DFT results

Within DFT (PBEsol), the (0 1 0) brookite TiO2 surface (9.2 Å thick film) is found to have a surface energy σ of 1.0 J m-2. In experiments on TiO2 (brookite, Pbca), the mean surface energy is 1 J/m² (calorimetry).

the (11-20) trigonal MgGeN2 surface [P3m1] (8.1 Å thick film) was studied in PBE+D3(BJ) (remark: doubtful: it includes the strain energy of another functional's geometry), where its surface energy σ equals 1.5 J m-2.

Within r2SCAN meta-GGA, the (0 1 0) monoclinic ZnPbS2 surface [Cm] (7.5 Å thick film) (remark: doubtful: it includes the strain energy of another functional's geometry) is found to have a surface energy σ of 0.0 J m-2.

Within DFT-LDA, the (10-10) rhombohedral Cu4SrAs2 surface [R-3m] (4.9 Å thick film) (remark: doubtful: it includes the strain energy of another functional's geometry) is found to have a surface energy σ of 1.4 J m-2.

the (1 0 0) tetragonal PtK2H4 surface [I4/mmm] (11.4 Å thick film) was studied in PET-OMat-S (machine-learned potential), where its surface energy σ equals 0.2 J m-2.

Within DFT-LDA, the (001) surface of rock-salt HfC [Fm-3m] (4.6 Å film) (remark: doubtful: it includes the strain energy of another functional's geometry) is found to have a surface energy σ of 2.2 J m-2. In the lab, HfC (phase not stated) shows a mean surface energy of 2.13 J/m² (1723 K, multiphase equilibrium).

the (1 1 0) orthorhombic Sn2Li7 surface [Cmmm] (11.9 Å thick film) was studied in RPBE (remark: doubtful: it includes the strain energy of another functional's geometry), where its surface energy σ equals 0.9 J m-2.

the (0001) alpha-Ga2O3 surface [R-3c] (4.5 Å thick film) was studied in PW91 (remark: doubtful: it includes the strain energy of another functional's geometry), where its surface energy σ equals 1.2 J m-2.

the (1 0 0) monoclinic VTi5N6 surface [C2/m] (18.8 Å thick film) was studied in DFT (PBEsol), where its surface energy σ equals 1.3 J m-2.

Within DFT (PBEsol), the (11-20) rhombohedral Al5N2P2As surface [R3m] (3.6 Å thick film) is found to have a surface energy σ of 0.3 J m-2.

Within DFT (PBE), the (1 0 0) tetragonal Mo2Ta2CN surface [I-4m2] (8.7 Å thick film) (remark: doubtful: it includes the strain energy of another functional's geometry) is found to have a surface energy σ of 2.1 J m-2.

the (1 0 0) tetragonal Ni2LuB2C surface [I4/mmm] (6.8 Å thick film) was studied in DFT-LDA, where its surface energy σ equals 2.7 J m-2.

the (0001) trigonal AlMoSi surface [P3212] (4.4 Å thick film) was studied in DFT-LDA (remark: doubtful: it includes the strain energy of another functional's geometry), where its surface energy σ equals 2.3 J m-2.

Within DFT (PBE), the (10-10) trigonal LuF3 surface [P-3m1] (6.7 Å thick film) is found to have a surface energy σ of 0.3 J m-2.

the (0 1 0) monoclinic NiCo3Si2 surface [P21/m] (5.5 Å thick film) was studied in revPBE (remark: doubtful: it includes the strain energy of another functional's geometry), where its surface energy σ equals 2.1 J m-2.

Within DFT (PBE), the (10-10) Fe2P-type Pt2Ge surface (11.8 Å thick film) (remark: doubtful: it includes the strain energy of another functional's geometry) is found to have a surface energy σ of 1.3 J m-2.

The (010) surface of HfZrO4 [Pmmn] (3.6 Å film) was studied in SevenNet-l3i5 (machine-learned potential), where its surface energy σ equals 0.8 J m-2.

Within DFT-LDA, the (110) surface of zinc-blende InP [F-43m] (10.5 Å film) (remark: doubtful: it includes the strain energy of another functional's geometry) is found to have a surface energy σ of 0.8 J m-2. Experiment gives it a surface energy of 0.86 J/m² ((110) face, fracture surface energy).

Within DFT-LDA, the (1 1 0) tetragonal InAgS2 surface (6.3 Å thick film) is found to have a surface energy σ of 0.6 J m-2.

the (0001) D024 Ni3Ti surface (10.3 Å thick film) was studied in PET-OMat-S (machine-learned potential), where its surface energy σ equals 2.1 J m-2.

The (10-10) surface of wurtzite MgO [P63mc] (5.7 Å film) was studied in DFT (PBE) (remark: doubtful: it includes the strain energy of another functional's geometry), where its surface energy σ equals 1.4 J m-2. Measurements on MgO (Fm-3m) find a mean surface energy of 1 J/m² (298 K, in vacuum or inert gas).

the (1 1 1) cubic AcH2 surface [Fm-3m] (6.7 Å thick film) was studied in DFT (PBEsol), where its surface energy σ equals 0.7 J m-2.

Within DFT (PBEsol), the (0 1 0) monoclinic TaNSe surface [P21/c] (11.5 Å thick film) is found to have a surface energy σ of 0.9 J m-2.

Within PW91, the (0 1 0) orthorhombic NiPtV surface [Imm2] (9.1 Å thick film) (remark: doubtful: it includes the strain energy of another functional's geometry) is found to have a surface energy σ of 2.9 J m-2.

Within DFT (PBE), the (110) surface of Mo [Im-3m] (6.6 Å film) (remark: doubtful: it includes the strain energy of another functional's geometry) is found to have a surface energy σ of 3.0 J m-2. In the lab, Mo (bcc, Im-3m) shows a mean surface energy of 2.2 J/m².

the (1 1 0) B2 FeCo surface [Pm-3m] (6.0 Å thick film) was studied in WC (remark: doubtful: it includes the strain energy of another functional's geometry), where its surface energy σ equals 2.9 J m-2.

Within PET-OMAD-S (machine-learned potential), the (3 1 1) cubic CdLi surface [Fd-3m] (7.8 Å thick film) is found to have a surface energy σ of 0.8 J m-2.

Within TPSS, the (100) surface of Cd5Se4Te [I-4m2] (8.9 Å film) (remark: doubtful: it includes the strain energy of another functional's geometry) is found to have a surface energy σ of 0.2 J m-2.

Within r2SCAN+rVV10, the (110) surface of PtSn4 [Ccce] (5.6 Å film) (remark: doubtful: it includes the strain energy of another functional's geometry) is found to have a surface energy σ of 0.7 J m-2.

Within rigid-ion Morse (force field), the (1 1 0) surface of cassiterite (SnO2) (6.8 Å thick film) is found to have a surface energy σ of 1.8 J m-2.

the (0 0 1) monoclinic AlPO4 surface [P21] (9.0 Å thick film) was studied in PBE+D3 (remark: doubtful: it includes the strain energy of another functional's geometry), where its surface energy σ equals 1.0 J m-2.

the (0 0 1) tetragonal BiIn surface [P4/nmm] (14.6 Å thick film) was studied in DFT (PBEsol), where its surface energy σ equals 0.3 J m-2.